Simulation summary

compound	symmetry	theory	result
CoNi₂Rh	I-4m2, No. 119	r2SCAN	resistivity times mean free path along worst axis 7.74 ×10⁻¹⁶ Ω m²; spin polarisation of current 32 %
SrLa₅As₆	C2/m, No. 12	r2SCAN+rVV10	formation energy -1.7 eV/atom
KTlTe₅	Cm, No. 8	r2SCAN+rVV10	states at the Fermi level per eV per atom of its element (Tl 6s) 0.00; states at the Fermi level per eV per atom of its element (Tl 6p) 0.005; states at the Fermi level per eV per atom of its element (Te 5s) 0.001; states at the Fermi level per eV per atom of its element (Te 5p) 0.019
FeNb₂O₆	P2₁/c, No. 14	r2SCAN+U	net magnetic moment 0.0 μB/atom
InSbTe3	P21/m	r2SCAN+rVV10	elastic constant (C44) 12.0 GPa; elastic constant (C55) 11.2 GPa; elastic constant (C66) 21.9 GPa; elastic constant (C15) -1.3 GPa; elastic constant (C25) 1.3 GPa; elastic constant (C35) -1.0 GPa
Mn₂VO₄	P1, No. 1	r2SCAN+U	energy above hull 29 meV/atom; density 4.70 g/cm³
MnIn₂F₄	I4/mmm, No. 139	r2SCAN+U	hole mass (in the ab plane) 12 m_e; hole mass (along c) 2.4 m_e
NASICON-type AgSn₂(PO₄)₃	-	r2SCAN with spin–orbit coupling	r2SCAN gap with the coupling 2.97 eV